| Compound | Space group | Theory | Remark | Result |
|---|---|---|---|---|
| Ag2PbO2 | C2/c | r2SCAN meta-GGA | - | average Bader charge of Ag 0.48 e; average Bader charge of Pb 1.28 e; average Bader charge of O -1.11 e |
| Tl2(IO3)3 | P-1 | r2SCAN meta-GGA | - | oxygen 2p occupation number per atom 4.9; O 2p-band center vs. VBM (occupied states) -2.57 eV |
| cubic Co2Nb3Si | #227 | r2SCAN meta-GGA | metallic, and in good metals electrons carry most of the heat | B/G ratio 3.31; P-wave velocity V_P 5.91 km s⁻¹; sound velocity v_T (shear mode) 2.74 km s⁻¹; Debye velocity 3.09 km s⁻¹; Debye temperature θ_D 378 K; κ_L,min 1.1 W m-1 K-1 |
| K2AuTaS4 | Fddd | r²SCAN + SOC | - | VB spin splitting 0.00 meV; valence-band linear Rashba/Dresselhaus spin-splitting coefficient 0.00 eV Å; conduction-band spin splitting 0.00 meV; coefficient α of the linear-in-k spin splitting in the conduction band 0.00 eV Å |
| monoclinic C6H4N2O2S | #14 | r²SCAN+rVV10 | - | conduction-band effective mass at 2° from the c axis 5.3 m0; electron mass parallel to the b-axis 7.8 m0 |
| tetragonal TaGdO4 | #88 | r²SCAN shifted to the HSE06 gap | - | static index of refraction (electronic only) 2.03; high-frequency relative permittivity 4.14; refractive index at 589 nm 2.07; long-wavelength refractive-index anisotropy 0.055; birefringence (λ = 589 nm) 0.059; Abbe number 46 |
| rhombohedral RbK2C2O6 | #166 | r2SCAN meta-GGA | - | CIELAB lightness L* 22; CIE 1976 a* coordinate 14; CIE b* 7; chroma in the CIE L*a*b* colour space 15 |
| monoclinic MnLi3SbO6 | #5 | r²SCAN+U | - | average Bader charge of Li 0.91 e; average Bader charge of Mn 1.98 e; average Bader charge of Sb 3.02 e; average Bader charge of O -1.29 e |